Within r²SCAN, Gd$_{2}$Ni$_{2}$Sn (Cmmm) is found to have an electric field gradient (EFG) V$_{zz}$ at gadolinium nuclei of -4.34 ×10²¹ V/m², a quadrupole asymmetry parameter for gadolinium of 0.57, a Gd quadrupolar coupling magnitude of 133 MHz, a highest ν$_{NQR}$(Gd) of 70.2 MHz, an electric field gradient (EFG) V$_{zz}$ at nickel nuclei of 6.55 ×10²¹ V/m² and a quadrupole asymmetry parameter for nickel of 0.42.
C$_{11}$H$_{13}$BrN$_{2}$O$_{2}$S$_{2}$ (P$\bar{1}$) was studied in r²SCAN+rVV10, where its electric field gradient (EFG) V$_{zz}$ at bromine nuclei equals 75.3 ×10²¹ V/m², its quadrupole asymmetry parameter for bromine equals 0.08, its Br quadrupolar coupling magnitude equals 562 MHz and its highest ν$_{NQR}$(Br) equals 281 MHz.
Within r²SCAN+rVV10, Na2Li2SrBi2 (R-3m) is found to have an electric field gradient (EFG) V$_{zz}$ at sodium nuclei of -0.41 ×10²¹ V/m², a quadrupole asymmetry parameter for sodium of 0.00, a Na quadrupolar coupling magnitude of 1.03 MHz, a highest ν$_{NQR}$(Na) of 0.514 MHz, an electric field gradient (EFG) V$_{zz}$ at lithium nuclei of 0.20 ×10²¹ V/m² and a quadrupole asymmetry parameter for lithium of 0.00.
Rb₂NaAlCl₆ (Fm3̄m, no. 225) was studied in r²SCAN+rVV10, where its electric field gradient (EFG) V$_{zz}$ at rubidium nuclei equals 0.00 ×10²¹ V/m², its electric field gradient (EFG) V$_{zz}$ at sodium nuclei equals 0.00 ×10²¹ V/m², its electric field gradient (EFG) V$_{zz}$ at aluminum nuclei equals 0.00 ×10²¹ V/m², its electric field gradient (EFG) V$_{zz}$ at chlorine nuclei equals 10.7 ×10²¹ V/m², its quadrupole asymmetry parameter for chlorine equals 0.00 and its Cl quadrupolar coupling magnitude equals 21.0 MHz.
V$_{6}$GeAs (Pm$\bar{3}$) was studied in r²SCAN, where its electric field gradient (EFG) V$_{zz}$ at vanadium nuclei equals 0.97 ×10²¹ V/m², its quadrupole asymmetry parameter for vanadium equals 0.81, its V quadrupolar coupling magnitude equals 1.22 MHz, its highest ν$_{NQR}$(V) equals 0.243 MHz, its electric field gradient (EFG) V$_{zz}$ at germanium nuclei equals 0.00 ×10²¹ V/m² and its electric field gradient (EFG) V$_{zz}$ at arsenic nuclei equals 0.00 ×10²¹ V/m².
Within r²SCAN, NdMn$_{4}$Al$_{8}$ (I4/mmm) is found to have an electric field gradient (EFG) V$_{zz}$ at manganese nuclei of -3.14 ×10²¹ V/m², a quadrupole asymmetry parameter for manganese of 0.56, a Mn quadrupolar coupling magnitude of 25.0 MHz and a highest ν$_{NQR}$(Mn) of 7.12 MHz.
Within r²SCAN, Sr$_{2}$BiF$_{2}$ (I4/mmm) is found to have an electric field gradient (EFG) V$_{zz}$ at strontium nuclei of -0.44 ×10²¹ V/m², a quadrupole asymmetry parameter for strontium of 0.00, a Sr quadrupolar coupling magnitude of 3.27 MHz, a highest ν$_{NQR}$(Sr) of 0.545 MHz, an electric field gradient (EFG) V$_{zz}$ at bismuth nuclei of -75.7 ×10²¹ V/m² and a quadrupole asymmetry parameter for bismuth of 0.00.
Within r²SCAN, SrSbO$_{2}$Te (Cmcm) is found to have an electric field gradient (EFG) V$_{zz}$ at strontium nuclei of 1.62 ×10²¹ V/m², a quadrupole asymmetry parameter for strontium of 0.04, a Sr quadrupolar coupling magnitude of 12.0 MHz, a highest ν$_{NQR}$(Sr) of 2.00 MHz, an electric field gradient (EFG) V$_{zz}$ at antimony nuclei of -27.9 ×10²¹ V/m² and a quadrupole asymmetry parameter for antimony of 0.22.
AgSb3S6 (P21/m) was studied in r²SCAN, where its electric field gradient (EFG) V$_{zz}$ at silver nuclei equals -5.93 ×10²¹ V/m² and its quadrupole asymmetry parameter for silver equals 0.50.
Within r²SCAN+rVV10, Hg$_{2}$TeO$_{3}$ (Pma2) is found to have an electric field gradient (EFG) V$_{zz}$ at tellurium nuclei of -53.5 ×10²¹ V/m² and a quadrupole asymmetry parameter for tellurium of 0.10.
Within r²SCAN, ordered Hf$_{0.75}$Ti$_{0.25}$Si (Pm) is found to have an electric field gradient (EFG) V$_{zz}$ at titanium nuclei of -0.58 ×10²¹ V/m², a quadrupole asymmetry parameter for titanium of 0.15, a Ti quadrupolar coupling magnitude of 3.48 MHz and a highest ν$_{NQR}$(Ti) of 0.744 MHz.
Within r²SCAN, Y6SbAs3P2 (C2/m) is found to have an electric field gradient (EFG) V$_{zz}$ at antimony nuclei of -1.02 ×10²¹ V/m², a quadrupole asymmetry parameter for antimony of 0.76, a Sb quadrupolar coupling magnitude of 13.4 MHz, a highest ν$_{NQR}$(Sb) of 3.70 MHz, an electric field gradient (EFG) V$_{zz}$ at phosphorus nuclei of -0.23 ×10²¹ V/m² and a quadrupole asymmetry parameter for phosphorus of 0.62.